DFT results

CuInxAl1−xTe2 (x = 0.9) (I-42d), random substitutional alloy | r2SCAN+rVV10 | E_mix: 1.3 meV/atom | regular-solution coefficient of the mixing energy: 0.059 eV per shared site | density ρ: 5.97 g/cm3 | volume expansion relative to Vegard's rule: 0.0 %